vdW-DF-cx predicts that TlHS [Pmc2_1] has a cell volume per atom of 20 Å^3/atom.